DFT results

compound, space group, case, functional, volume [Å³/atom]
Hf3GeN, Cmcm, +0.8% biaxial strain in the (100) plane, r²SCAN, 16
orthorhombic Sr₂RuPdZn, "Imm2, No. 44", -, GGA-PBEsol, 22